Simulation summary

| Formula | Symmetry | Case | Theory | Remark | Result |
|---|---|---|---|---|---|
| vapor-phase conversion of W(CH3)6 and Si2H6 into WH(CH3)5 and CH3SiH2SiH3 by exchange of ligands | - | - | transition-state theory with Eckart tunneling on PW6B95-D3(BJ)//ωB97X-D3(BJ) | not checked against measurements | log10 of the rate constant in cm³ molecule⁻¹ s⁻¹ (100 °C, high-pressure limit) -23.3; log10 of the rate constant in cm³ molecule⁻¹ s⁻¹ (200 °C, high-pressure limit) -21.7; log10 of the rate constant in cm³ molecule⁻¹ s⁻¹ (300 °C, high-pressure limit) -20.7; log10 of the rate constant in cm³ molecule⁻¹ s⁻¹ (400 °C, high-pressure limit) -20.0 |
| rutile TiO2 | P42/mnm | Os on Ti's site, charge +3, spin 1/2, about D2h symmetry, nucleus: Os with 6 O at 1.84 to 1.88 Å, part of the defect and with the most spin | r²SCAN on HSE06 geometries | - | net spin on the atom (in its Voronoi cell) 0.641 electrons |
| amorphous indium gallium zinc oxide with an atomic ratio of In:Ga:Zn = 2:1:1 | - | O atom (neighbours Ga at 1.83 Å (which has 4 O), In at 2.10 Å (2 O), In at 2.12 Å (6 O); 3.21 Å from the defect) at an O vacancy holding one H (charge 0; as H on metal; the missing O was bonded to 1 In, 1 Ga and 1 Zn; nearest metals Ga at 1.7 Å, Zn at 1.9 Å, In at 2.5 Å, In at 3.7 Å and In at 3.9 Å) | LAK on r²SCAN geometries | a learned potential made the glass; it may ionize in a larger cell; this form is never the stable one in HSE06 | net s spin on the atom (in its PAW sphere) 0.006 electrons; net p spin on the atom (in its PAW sphere) 0.041 electrons |
| nitrided SiO2 on Si(001) | - | added O atom (bonded to 2 Si at 1.62 to 1.64 Å with an angle of 155°; 0.9 Å into the Si from the interface) at a regular Si-Si bond with added O (charge 0; 1.1 Å into the Si from the interface) in a stack | PBEsol ΔSCF on HSE06 geometries | atoms' shifts narrowly missed their lab check; one small model of the interface; includes this model's interface dipole | core-level O 1s binding-energy shift (relative to the mean line inside the amorphous SiO2 without the defect) -1.38 eV; initial-state part of the O 1s shift (relative to the mean line inside the amorphous SiO2 without the defect) -0.11 eV; final-state (screening) part of the O 1s shift (relative to the mean line inside the amorphous SiO2 without the defect) -1.27 eV |
| Ca/Si co-doped rocksalt Al0.75Sc0.25N with 2.08% Ca and 2.08% Si on the cation sites | - | zero stress, one Al34Sc12SiCaN48 special quasirandom structure (SQS) | DFT-r2SCAN | the same calculation in r2SCAN+rVV10 missed its lab check | energy relative to the wurtzite phase 227.0 meV per formula unit |
| AlP (F-43m) with Ge replacing 3.12% of the Al atoms (7.6×10²⁰ cm⁻³) | - | without spin-orbit coupling, periodic arrangement of neutral dopant atoms, undoped bulk r2SCAN cell dimensions | LAK on r²SCAN geometries | not checked against measurements; the band is ill-defined, so it's taken as rigid; dopant states pin the Fermi level, so the carrier count is an estimate | Fermi level above the conduction band edge 0.136 eV |
| bare wurtzite ZnO(10-10) | - | O atom (in C4H10AlO; bonded to C and Al, and to Zn of the surface) of the adsorbed product of the step AlMe2(OiPr) → AlMe(OiPr)* + Me*, coverage 0.75 per nm² | PBEsol ΔSCF on r²SCAN+rVV10 geometries | its lab check passed, but had no case like this; the product may have lower forms | core-level O 1s binding energy (from the vacuum level of the adsorbate-free surface, calibrated to one measured line) 536.95 eV; core-level O 1s binding-energy shift (relative to the substrate's own line) 1.34 eV |
| amorphous indium gallium zinc oxide with an atomic ratio of In:Ga:Zn = 2:3:1 | - | O atom (bonded to 1 In and 2 Ga; 2.80 Å from the defect) at an O vacancy holding one H (charge +1; as H on metal; the missing O was bonded to 1 In and 2 Ga; nearest metals Ga at 1.8 Å, In at 2.2 Å, Ga at 2.5 Å, Ga at 3.4 Å and Ga at 3.8 Å) | DFT-r2SCAN | not checked against measurements; a learned potential made the glass; without the cell's charged background, about 0.2 eV higher per unit of positive charge; with the core hole its sign may differ | initial-state O 1s binding-energy shift (relative to its element's mean in the defect-free film) -0.65 eV; initial-state O 1s binding-energy shift (relative to the same atom without the defect) 0.14 eV |
| beta-Ga2O3 | C2/m | interstitial Al, charge +3, no free-carrier scattering, 1e20 defects/cm³, averaged over directions | r²SCAN + T-matrix and Boltzmann transport | this method missed its lab check on dopants that give free carriers; the defect's scattering is probably a little low | lattice thermal conductivity at 300 K (free paths limited by boundaries to 20 nm) 4.47 W/(m K); lattice thermal conductivity at 300 K (free paths limited by boundaries to 100 nm) 6.57 W/(m K); lattice thermal conductivity at 300 K (free paths limited by boundaries to 1000 nm) 9.85 W/(m K) |
| reaction of the OH⁻ anion with Ga(OH)2(H2O)–AsH2 (model compound for GaAs) that cleaves the Ga–As linkage in water | - | without additional explicit water molecules, etchant 1 mol L⁻¹, hydrolysis route | LC-ωPBE-D3(BJ)/SMD//B3LYP-D4 | this method missed its lab check; the metal has fewer neighbors than in many solids, so may react far more easily than its film; the metal may hold too few waters; with so few waters the barrier may be far off; ωB97M-V's barriers on metals are below measured ones | log10 of the Eyring rate per bond in s⁻¹ (25 °C, 1 mol/L of etchant) -5.1 |
| Ni(CO)3(ads) on NiSi2(111) with Si termination and a precoverage of 15.6 Si/nm² | - | simulation cell of 1.15 nm² in the surface plane | r²SCAN+rVV10//rev-vdW-DF2 | the same calculation in rev-vdW-DF2 missed its lab check on clean surfaces | formation energy (against Ni(s), CH4(g), H2O(g) and H2(g)) 6.11 eV |
| aminated (001) surface of monoclinic HfO2 with 3.8 bridging NH2 and 3.8 bridging OH groups per nm² | - | surface Hf atom (bonded to 6 O; 1.7 Å below the adsorbate-free surface's top heavy atom) beside reacted Hf(NMe2)4 (turned into C8H25HfN4 (with H from the slab, on N and O)), adsorbed at an areal density of 0.95/nm² | r²SCAN ΔSCF on r²SCAN+rVV10 geometries | its lab check passed, but had no case like this; the surface is metastable, as it has a lower form; its calibration, in a metal, may not carry over; other products may be lower; less sure for a transition metal in a compound | core-level Hf 4f7/2 binding energy (from the vacuum level of the adsorbate-free surface, calibrated to one measured line) 20.36 eV |
| bare Mo(110) | - | band of the symmetric N-H stretch of NH2 bonded to two Mo (one mode per cell) at the reacting site before the step NH2* → NH* + H* (earlier: NH2 is adsorbed alone), 1.1 nm² cell | r²SCAN+rVV10 | - | mean length of the stretching bonds 1.017 Å; Cartesian force constant between the bond's two atoms (along the bond) 39.6 eV/Å² |
| w-GaN with 4.17% P on the anion sublattice | - | stress-free Ga48P2N46 supercell, coherent polarization reversal via the layered hexagonal structure | r²SCAN+rVV10 | - | volume per cation site (at the transition state) 23.00 Å³; c/a ratio (at the transition state) 1.452; calculated band gap (at the transition state) 1.7 eV |
| H-covered Ge(001)-2×1 | - | neutral Se atom on Ge's site, 1.28 nm² slab cell | RPBE//r²SCAN+rVV10 | r2SCAN+rVV10 missed its lab check | segregation energy from the ninth atomic layer to the second atomic layer (negative if favourable) -0.28 eV; segregation energy from the ninth atomic layer to the third atomic layer (between the dimer rows) (negative if favourable) -0.14 eV; segregation energy from the ninth atomic layer to the fourth atomic layer (between the dimer rows) (negative if favourable) -0.14 eV; segregation energy from the ninth atomic layer to the fourth atomic layer (under a dimer row) (negative if favourable) 0.15 eV; segregation energy from the ninth atomic layer to the sixth atomic layer (negative if favourable) 0.01 eV; segregation energy from the ninth atomic layer to the top atomic layer, with that site's H gone to the gas as ½ H2 (negative if favourable) -1.29 eV |
| 4H-SiC | - | nearest-neighbor Sc_Si–Sc_Si pair, Si_k–Si_k site pair, M(q = -1) = 1 μ_B, M(q = -2) = 0 μ_B | HSE06 + one-dimensional multiphonon theory | the pair isn't bound at some charges; from an extrapolated curve; other routes probably dominate; such values missed their lab check badly, and real capture can be far faster | direct multiphonon capture cross-section at 300 K (hole capture at charge -2) 6.4e-16 cm²; direct multiphonon capture cross-section at 150 K (hole capture at charge -2) 9.6e-16 cm²; direct multiphonon capture cross-section at 450 K (hole capture at charge -2) 6.7e-16 cm²; direct multiphonon capture coefficient at 300 K (hole capture at charge -2) 5.9e-09 cm³/s; activation energy of the capture cross-section near 300 K (hole capture at charge -2) 0.00 eV |
| a-InGaZnO4 with OH coverage of 6.9 nm⁻² | - | surface O atom (bonded to 2 Ga, and to Sn of the adsorbate; 1.6 Å below the adsorbate-free surface's top heavy atom) beside the adsorbed product of the step O-SnBr3* + H2O → O-SnBr2(OH)* + HBr (earlier: SnBr4 binds at O-H and loses Br as HBr), adsorbed at an areal density of 0.86/nm² | r²SCAN+rVV10 | one small patch, and a learned potential made the glass; the surface is metastable, as it has a lower form; the product may have lower forms | shortest bond length O-Ga 1.81 Å; longest bond length O-Ga 1.87 Å; bond length O-Sn (to the adsorbate) 2.13 Å |
| Al | Fm-3m, cubic | Cu-Cu pair (Cu on Al's site), separated by 2.89 Å, their lattice sites by 2.82 Å, 4 host atoms adjacent to both, 108-site supercell | RPBE on rescaled r²SCAN geometries | the same calculation in r2SCAN missed its lab check on indium's pairs in Cu and Ag; may not be converged with the k-mesh | binding energy (positive if they attract) 0.044 eV |
| a (111) superlattice of rock-salt MgO and BeO | - | 4 and 2 cation planes in turn, stress-free, space group P21/m | DFT-PBEsol | not checked against measurements | lowest zone-center optical phonon (48-atom cell, no LO-TO splitting) 114 cm-1; highest zone-center optical phonon (48-atom cell, no LO-TO splitting) 1041 cm-1 |
| aqueous AlF2(H2O)-OAl(OH)2(H2O) + HCl reaction (Al–O cleavage, Al2O3 cluster model) | - | via initial addition of the incoming ligand to the metal, 1 M etchant as a preformed complex, 3 added explicit waters | ωB97M-V/C-PCM//B3LYP-D4 | this method missed its lab check; the change with temperature is unreliable; the metal has fewer neighbors than in many solids, so may react far more easily than its film; the metal may hold too few waters; ωB97M-V's barriers on metals are below measured ones; forms with a further bridge, which can be much lower, were left out | log10 of the Eyring rate per bond in s⁻¹ (80 °C, 1 mol/L of preassociated etchant) 3.9 |
| gas-phase reaction Ti(CH3)Cl3 + HCOOH → Ti(HCOO)Cl3 + CH4 | - | - | transition-state theory with Eckart tunneling on r²SCAN-D4//ωB97X-D3(BJ) | the same calculation in ωB97M-V missed its lab check on rates | log10 of the rate constant in cm³ molecule⁻¹ s⁻¹ (100 °C, high-pressure limit) -16.0; log10 of the rate constant in cm³ molecule⁻¹ s⁻¹ (200 °C, high-pressure limit) -15.9; log10 of the rate constant in cm³ molecule⁻¹ s⁻¹ (300 °C, high-pressure limit) -15.7; log10 of the rate constant in cm³ molecule⁻¹ s⁻¹ (400 °C, high-pressure limit) -15.6 |
| the reaction Ti(CH3)2Cp2* + H* → Ti(CH3)2(Cp)* + CpH* on Si-terminated C49-TiSi2(021) (axes a < c < b) | - | - | rev-vdW-DF2 | the saddle is only one stage's, and another may be higher; the barrier may be far too high, as the path may not begin at the reactant's lowest pose; DFT didn't follow the whole path | Ti-C distance in the transition state (breaking bond) 2.55 Å; C-H distance in the transition state (forming bond) 1.12 Å; magnitude of the transition state's imaginary frequency (rigid slab) 256 cm-1; net Bader charge on the adsorbate in the transition state -0.38 e; zero-point correction to the forward barrier -0.07 eV |
| NH2 on Al/Co-terminated CoAl(110) in the presence of preadsorbed AlCl (6.6 × 10¹⁴ cm⁻²) | - | simulation cell of 0.91 nm² in the surface plane | optB88-vdW//rev-vdW-DF2 | the same calculation in rev-vdW-DF2 missed its lab check on clean surfaces | formation energy (against NH3(g) and H2(g)) -0.46 eV; change in adsorption energy from the clean surface (positive if weaker) 0.20 eV |
| amorphous Ga-Zn oxide (Ga:Zn = 2:1) | - | Ga atom (bonded to 4 O; 3.99 Å from the defect) at interstitial H (charge -1; as H on metal; nearest metals Ga at 1.6 Å, Zn at 1.8 Å, Ga at 3.0 Å, Ga at 3.1 Å and Ga at 3.2 Å) | LAK on r²SCAN geometries | such values missed their lab check; a learned potential made the glass; usually not the lowest form at this charge; includes a lasting rearrangement of the glass | quadrupole coupling C_Q of ⁷¹Ga -19.1 MHz |